First-principles data

1. NaAuBr<sub>4</sub> in #2: r²SCAN+rVV10 net magnetic moment 0.0 μB/atom
2. Li2AlRhS4 in C2/c: DFT (r2SCAN) bulk modulus 70 GPa, shear modulus 43 GPa, Young's modulus 107 GPa
3. RbNbO3 in P4bm: r²SCAN+rVV10 bulk modulus 103 GPa
4. scandium oxysulphide (Sc<sub>2</sub>O<sub>2</sub>S) in #194: hybrid DFT (HSE06) calculated band gap 3.2 eV
5. LiCaBi in P63mc: r²SCAN+rVV10 density 5.54 g/cm³, cohesive energy 3.07 eV/atom
6. V<sub>13</sub>Ga<sub>3</sub> in #202: DFT (PBE) formation energy -0.2 eV/atom
7. PbFe<sub>2</sub>F<sub>6</sub> in #70: r²SCAN+U density 5.27 g/cm³, energy above competing phases 48 meV/atom
8. LiCuAu<sub>2</sub> in #123: DFT (r2SCAN) calculated band gap 0.0 eV